At the PBEsol level, a neutral O vacancy (site 3 of 8) in HfTiSi2O8 in Cm (36-atom cell) (remark: doubtful: the cell isn't fully relaxed) shows a calculated widest gap near the Fermi level of 2.048 eV and a calculated gap between filled and empty levels of 0.201 eV. According to DD-r²SCANH, V substituting for Ta in Ta2W2O11 in R-3m (1 in 4) has a calculated widest gap near the Fermi level of 3.614 eV and a calculated gap between filled and empty levels of 3.614 eV. At the HSE06 level, substitutional Hg on the Ag site in Ag<sub>2</sub>CdSnS<sub>3</sub>Se in Cm (1 out of 8) shows a calculated widest gap near the Fermi level of 0.835 eV and a calculated gap between filled and empty levels of 0.000 eV. At the PBEsol level, substitutional Zn on the Ga site (site 2 of 3) in InGa<sub>3</sub>Al<sub>4</sub>P<sub>8</sub> in P1 (1 out of 6) shows a calculated widest gap near the Fermi level of 1.313 eV and a calculated gap between filled and empty levels of 0.000 eV. At the r²SCAN+rVV10 level, Cd substituting for Al (site 2 of 5) in Ga3Al5As8 in Pm (1 in 10) shows a calculated widest gap near the Fermi level of 1.474 eV and a calculated gap between filled and empty levels of 0.000 eV. At the HSE06 level, CuZnF<sub>5</sub> in C2/c (remark: not the ground state) shows a calculated widest gap near the Fermi level of 3.597 eV, a calculated gap between filled and empty levels of 2.155 eV and a largest spin moment on one atom of 1.324 μB. At the r²SCAN+SOC level, Cd<sub>3</sub>ZnS<sub>4</sub> in Pm shows a calculated widest gap near the Fermi level of 1.655 eV and a calculated gap between filled and empty levels of 1.655 eV. At the HSE06 level, BaCu<sub>2</sub>O<sub>4</sub> in I4<sub>1</sub>/a shows a calculated widest gap near the Fermi level of 2.009 eV and a calculated gap between filled and empty levels of 2.009 eV.